Calculated properties

thermal ALD Ru on Ru(0001), pulse sequence Ru(CO)5 → O2 → H2, doses: 10 Pa for 2 s then 100 Pa for 10 s then 100 Pa for 10 s, with 5 s purges
functional: a mean-field microkinetic model on r2SCAN+rVV10//rev-vdW-DF2 (worse than guessing on published processes)
remark: this model missed its lab check; the model has no sink for the precursor's carbon, so any that stays limits growth; unlimited, CVD-like growth from an endless supply of gas, with solid C favoured
net Ru GPC at 300 °C: 22000 atoms/nm²